First-principles data

compound & system & functional & remark & isotropic ²⁷Al hyperfine coupling a [MHz] & axial ²⁷Al hyperfine coupling b (A∥ = a + 2b) [MHz] \\
\hline
wurtzite AlN & Ge-C pair (Ge_{Al}–C_{N}), charge -1, spin 1/2, about Cs symmetry, nucleus: Al with 4 N at 1.85 to 1.91 Å, 3.16 Å from the atom with the most spin, mean of 2 alike & r2SCAN on HSE06 geometries & this charge is never the stable one; rough, as it's sensitive to the k-mesh; the isotropic part lacks core polarization & 11.1 & 1.19 \\
sapphire (Al2O3) & vacancy-Hf pair (Vac_{O}–Hf_{Al}), charge -2, spin 1/2, about C1 symmetry, nucleus: Al with 6 O at 1.79 to 2.00 Å, 3.0 Å from the atom with the most spin & DD-PBE0 on HSE06 geometries & the isotropic part lacks core polarization & 24.7 & 0.88 \\